With r²SCAN, we obtain for the (0001) surface of Rb2Pb(SeO4)2 (R-3m) (ending in Rb over 3 O, from the bulk band edges) an ionization energy of 4.8 eV.

With HSE06, we obtain for a CuAu-I ordered InGaAs₂(1 0 0) slab (P4̄m2, no. 115) (InAs-terminated, with GaAs beneath, from the bulk band edges) an ionization energy of 5.0 eV.

With r²SCAN, we obtain for a Ruddlesden-Popper Ba₂ZrO₄(1 1 0) slab (terminated by a half-occupied layer of O, with Ba₂ZrO₂ beneath, from the bulk band edges) an ionization energy of 5.4 eV.

With HSE06, we obtain for a zinc blende magnesium selenide(1 1 0) slab (F4̄3m, no. 216) (MgSe-terminated, with MgSe beneath, from the bulk band edges) an ionization energy of 6.9 eV.

Calculations on a Cd₃SeS₂(1 0 0) slab (Fdd2, no. 43) (Cd₃SeS₂-terminated, with Cd₃SeS₂ beneath, from the bulk band edges) with r2SCAN+rVV10 yield an ionization energy of 6.2 eV.

With r²SCAN, we obtain for a Cu₂ZnSiSe₃S(1 1 0) slab (Cm, no. 8) (terminated by a half-occupied layer of Zn, with Se beneath, from the bulk band edges) an ionization energy of 5.0 eV.

Calculations on the (1 0 0) facet of barium lanthanum copper sulfide BaLaCuS₃ (Pnma, no. 62) (terminated by a half-occupied layer of Cu, with S, Ba, S, S, La, La, S, S, Ba, S and 2 Cu beneath, from the bulk band edges) with r²SCAN yield an ionization energy of 4.3 eV.

Calculations on the (100) surface of BiCuO3 (Pnma) (ending in Bi over 2 O, from the bulk band edges) with HSE06 yield an ionization energy of 4.6 eV.

With r²SCAN, we obtain for a wurtz-stannite Ag₂CdSiS₄(1 1 0) slab (Cd-terminated, with S beneath, from the bulk band edges) an ionization energy of 5.6 eV.

With HSE06, we obtain for the (10-10) surface of Cs3Nb2Br9 (P63/mmc) (ending in Br over half a plane of Cs and 4 Br, from the bulk band edges) an ionization energy of 4.7 eV.

Calculations on an Al₄SbAs₃(1 0 0) slab (P4̄3m, no. 215) (terminated by a half-occupied layer of Al, with SbAs beneath, from the bulk band edges) with r2SCAN+rVV10 yield an ionization energy of 5.3 eV.

Calculations on a half-Heusler DyPtSb(3 1 1) slab (terminated by a half-occupied layer of Pt, with Sb beneath, from the bulk band edges) with r²SCAN (remark: 4f levels left out) yield an ionization energy of 4.3 eV.